Nb4MnCrB4 [P4/m] was studied in MACE-MPA-0 (machine-learned potential), where its lowest Γ-point phonon frequency excluding acoustic modes (imaginary reported as negative) equals 143.3 cm⁻¹.